When the oxo-transfer reaction IrCl(CO)3 + N2O → IrOCl(CO)3 + N2 in the gas phase is calculated with r²SCAN-D4//ωB97X-D3(BJ) (remark: the same calculation in ωB97M-V missed its lab check on activation energies; part of the path wasn't followed, so the barrier may be higher; a far lower saddle may exist), the activation enthalpy at 298 K (from separated reactants, singlet path) is 185.0 kJ/mol. When the band of the Ge-O stretch of OH bonded to Ge (2 modes per cell) at the reacting site after the step O-H* + Hf(NEtMe)4 → O-Hf(NEtMe)3* + HNEtMe on Ge(100)-(2×1) surface made up of H–Ge–Ge–OH dimers with all OH groups on one side of the row (cell covering 1.3 square nanometres) is calculated with GGA-PBEsol (remark: not checked against measurements; the product may have lower forms; rough, from few k-points), the infrared intensity (per cell, summed over both in-plane directions) is 52 km/mol. When the 84 O atoms in amorphous In-Zn oxide (In:Zn = 1:2) (defect-free, quenched sample 7) is calculated with r²SCAN (remark: such values missed their lab check; a learned potential made the glass), the mean size of the quadrupole coupling C_Q of ¹⁷O (over all) is 2.47 MHz, the mean size of the quadrupole coupling C_Q of ¹⁷O (over the 7 bonded to 3 metals) is 4.14 MHz, the mean size of the quadrupole coupling C_Q of ¹⁷O (over the 70 bonded to 4 metals) is 2.34 MHz and the mean size of the quadrupole coupling C_Q of ¹⁷O (over the 7 bonded to 5 metals) is 2.10 MHz. When NH3(ads) → NH2(ads) + H(ads) on Ru(0001) at a F precoverage of 11.8 nm⁻² (1.02 nm² of surface per periodic cell) is calculated with harmonic transition-state theory on rev-vdW-DF2 (remark: this method missed its lab check on clean surfaces' barriers; the barrier may be too high, as the path starts above the reactants' lowest state), the log10 of the forward rate constant in s⁻¹ (200 °C) is -12.5, the log10 of the forward rate constant in s⁻¹ (300 °C) is -8.1, the log10 of the forward rate constant in s⁻¹ (400 °C) is -5.1, the log10 of the backward rate constant in s⁻¹ (300 °C, per site at unit coverages) is 5.8 and the log10 of the reaction probability per collision from the gas (300 °C, if the layer doesn't block it) is -6.6.